1. mercury cadmium palladium oxide (Hg₈Cd₇PdO₁₆) in No. 14: HSE06 formation energy per atom -0.6 eV atom⁻¹
2. BaIrGe3 in I4mm: r2SCAN formation energy per atom -0.6 eV atom⁻¹
3. SrY5ZnS5 in P4/nmm: r2SCAN formation energy per atom -2.0 eV atom⁻¹
4. Li-Sc-Rh-Ga compound LiSc₃Rh₈Ga₄ in No. 221: r2SCAN formation energy per atom -0.9 eV atom⁻¹